First-principles data

When the Zn impurity in a Σ7 [-111](321) symmetric tilt boundary of FCC Rh (areal solute density 1.23 atoms/nm²) is calculated with RPBE (remark: the same calculation in r2SCAN missed its lab check), the segregation energy from its most stable site in bulk Rh (negative if bound) (most stable site) is -0.14 eV. We ran DFT (r2SCAN) on interfacial diffusion of Cu at the Rh(111)/α-Al2O3(0001) coincidence interface with Al termination (3:1 surface unit cells, twist angle 30°, in-plane strain in Al2O3 of -2.2% and -2.2%) (remark: this method missed its lab check; an idealized interface; the cell's two interfaces act on each other across the thin layer) and found that its segregation energy from its most stable site in bulk Rh (negative if bound) is -0.25 eV. We ran DFT (r2SCAN) on diffusion of O along the Rh(111)–TaN(0001) coincidence boundary, with N-terminated WC-type TaN (16:13 surface unit cells, twist angle 13.9°, in-plane strain in TaN of 1.5% and 1.5%) (remark: this method missed its lab check; an idealized interface) and found that its segregation energy from its most stable site in bulk Rh (negative if bound) is -1.37 eV. We ran DFT-PBEsol on lateral Zr diffusion within the coincidence-lattice interface of Rh(111) on Ti-terminated TiN(111) (16:13 surface unit cells, twist angle 13.9°, in-plane strain in TiN of -0.4% and -0.4%) (remark: the same calculation in r2SCAN missed its lab check; an idealized interface; metastable, as the host can rebuild around the defect) and found that its segregation energy from its most stable site in bulk Rh (negative if bound) is -0.02 eV.